DFT results

ordered Cd0.5Mg0.25Zn0.25Te (space group I-4), 1/1 SL | PET-OMat-S (machine-learned potential) | E_f -0.57 eV/atom
AuCuPd (space group P2/m), 1/1 SL | PBE (remark: doubtful: it includes the strain energy of another functional's geometry) | E_f -0.04 eV/atom